- SiO2 (Fd-3m), +2.4% uniaxial strain along [001], other dimensions held: PBE+D3(BJ) electron effective mass 0.87 m_e [measured: SiO2 (amorphous): electron mass = 0.5 m_e (film, tunnelling effective mass, thermally grown thin oxide, Fowler-Nordheim tunnelling)]
- IrCuAl2 (P4/mmm), -1% biaxial strain in the (100) plane: PET-OMat-S (machine-learned potential) volume 13.4 Å³/atom
- orthorhombic Ge1 Si1 Ti1 (F222, no. 22): PBE lattice constant a 4.940 Å, lattice constant b 8.462 Å, lattice constant c 8.705 Å, density 5.424 g/cm³, mean distance to the nearest neighbour 2.599 Å
- rhombohedral cadmium metagermanate (CdGeO3) (R-3c, no. 167), +2% biaxial strain in (0001), no Poisson relaxation: PBEsol lowest optical phonon at the zone centre (negative if imaginary) 43.06 cm⁻¹
- orthorhombic Mo1 Si4 W1 (Cmmm, no. 65), biaxially strained by +1.5% in the (100) plane: LDA lowest optical phonon at the zone centre (negative if imaginary) 175.7 cm⁻¹
- tetragonal Cd1 Cs1 F4 Li1 (P4/mmm, no. 123), fixed CsLiCoF4 cell: r2SCAN mean distance to the nearest neighbour 2.214 Å, mean distance from the Cd site to its 6 nearest neighbours 2.060 Å
- TaNb2VO10 (Pm), at 1.5 GPa: PET-OMAD-S (machine-learned potential) volume 12.9 Å³/atom
- trigonal Au2 Cu1 Ge3 (P-3m1, no. 164), biaxially strained by +1.5% in the (0001) plane: PBE lattice constant a 4.063 Å, lattice constant c 16.02 Å, density 9.793 g/cm³, mean distance to the nearest neighbour 2.630 Å, shortest distance from Ge to its first shell of neighbours 2.605 Å, longest distance from Ge to its first shell of neighbours 2.758 Å
- orthorhombic O9 Sn1 Sr3 Ti2 (Cmmm, no. 65), +2.4% biaxial strain in (001), no Poisson relaxation: rigid-ion Morse (force field) energy relative to the unstrained cell 15.74 meV/atom, mean in-plane stress, positive in tension 7.848 GPa
- hexagonal Ni2 S1 Se1 (P-6m2, no. 187), uniaxial [1-100] strain of +3%: AM05 density of states within about 0.2 eV of the Fermi level 0.651 states/eV per atom, mean Fermi velocity 3.553 10⁵ m/s
- hexagonal C2 Mn13 Y3 (P6/mmm, no. 191): PBE volume 13.4 Å³/atom
- In2Ga2Sb3As (R3m): PET-OMat-S (machine-learned potential) (remark: without LO-TO splitting) highest zone-center phonon 228 cm-1